Calculated properties

Compound & Space group & Case & Theory & Remark & Result \\
\hline
Fe2P2O7 & C2/m & - & DFT-HSE06 & - & theoretical HOMO-LUMO gap 3.720 eV; largest on-site spin moment 3.713 μ_B \\
tin germanide Sn₇Ge₉ & P1 & Sb(Ge) (site 9 of 9), substitution level 1/18 & DFT (LDA) & - & theoretical HOMO-LUMO gap 0.000 eV \\
Cd₃Zn₅S₄Te₄ & P3m1 & Bi(Te) (site 4 of 4), substitution level 1/12 & vdW-DF2 & doubtful: the moment doesn't fit the electron count, so bands are partly filled on this k-mesh & theoretical HOMO-LUMO gap 0.000 eV \\
yttrium ruthenium germanide Y₂Ru₃Ge₅ & C2/c & - & SOGGA11 & - & theoretical HOMO-LUMO gap 0.000 eV \\
MgMn2SnO6 & R3 & neutral Sn-on-Mn antisite (site 1 of 2), 40-atom cell & DFT-HSE06 & - & theoretical HOMO-LUMO gap 1.199 eV; total spin moment per cell 29 μ_B; largest on-site spin moment 4.260 μ_B \\
MgHfPt2Bi2 & Fdd2 & Zr substituting for Hf, 1 in 4 & SOGGA & - & theoretical HOMO-LUMO gap 0.000 eV \\
8H-SiC & P6₃mc & In(Si) (site 3 of 4), x_In = 12.5% & DFT-HSE06 & - & theoretical HOMO-LUMO gap 0.000 eV \\
β-Sr2SiO4 & P21/c & Ru substituting for Si, 1 in 4 & B3LYP & - & theoretical HOMO-LUMO gap 2.992 eV \\
beta-BiNbO₄ & - & Gd(Nb) (site 2 of 2), substitution level 1/4 & DFT-HSE06 & - & theoretical HOMO-LUMO gap 2.614 eV; total spin moment per cell 7 μ_B; largest on-site spin moment 6.841 μ_B \\
ReGe₅N₆O₃ & P1 & dopants on mutually distant sites & PBE0 & - & theoretical HOMO-LUMO gap 2.323 eV; total spin moment per cell 2 μ_B; largest on-site spin moment 0.458 μ_B \\
tin germanide SnGe₃ & Pmm2 & - & DFT-r2SCAN & - & theoretical HOMO-LUMO gap 0.000 eV \\
titanium aluminum nitride Ti₄AlN₃ & P6₃/mmc & Fe(Ti) (6-fold site), x_Fe = 12.5% & DFT-r2SCAN & - & theoretical HOMO-LUMO gap 0.000 eV \\
delafossite YCuO2 & R-3m & Ge substituting for Cu, 1 in 7 & r2SCAN+D3(BJ) & - & theoretical HOMO-LUMO gap 0.314 eV \\
alpha-TeO₂ & - & P(O), x_P = 6.25% & DSH & - & theoretical HOMO-LUMO gap 1.529 eV; total spin moment per cell 1 μ_B; largest on-site spin moment 0.492 μ_B \\
silver aluminum sulfide AgAlS₂ & P3m1 & Bi(Ag), substitution level 1/9 & DD-r2SCANH & - & theoretical HOMO-LUMO gap 1.192 eV; total spin moment per cell 2 μ_B; largest on-site spin moment 0.415 μ_B \\
In₈Te₂Se₃S₃ & - & In(Se)[0] (site 2 of 3) in a sheet, supercell of 32 atoms & DFT-HSE06 & - & theoretical HOMO-LUMO gap 0.000 eV \\